formula; space group; case; method; remark; result
alpha-quartz SiO2; P3221; P on Si's site, net spin 1 μB at charge 0 and 0 μB at charge -1, in a metastable form at charge 0; DFT (r2SCAN); "one charge is never the lowest (negative U); such energies were too low in their lab check"; "E_opt (vertical), electron photoionization to the conduction band from charge -1 5.29 eV; classical (Franck-Condon) emission energy for radiative hole capture at charge -1 1.32 eV"
InGaZnO4; P2/m; Au on Ga's site, with its cations ordered, net spin 0 μB at charge 0 and 1 μB at charge -1; DD-r2SCAN; such values missed their lab check; "E_opt (vertical), electron photoionization to the conduction band from charge -1 2.35 eV; classical (Franck-Condon) emission energy for radiative hole capture at charge -1 1.73 eV"
monoclinic HfO2; #14; Ru interstitial defect (Ru_i), N↑ − N↓ equivalent to 0 μB at q = 0 and 1 μB at q = -1, higher-lying local minimum at q = -1; DD-r2SCAN; "one charge is never the lowest (negative U); such values missed their lab check"; E_opt (vertical), electron photoionization to the conduction band from charge -1 1.19 eV
4H-SiC; -; B-vacancy pair (B_Si–V_Si), Si(h)–Si(h) pair, M = 3 μB (q = -2), M = 2 μB (q = -3), metastable at q = -3; DFT (r2SCAN); "the spin is unsure; the pair isn't bound at some charges; such energies were too low in their lab check"; "E_opt (vertical), electron photoionization to the conduction band from charge -3 0.57 eV; classical (Franck-Condon) emission energy for radiative hole capture at charge -3 2.04 eV"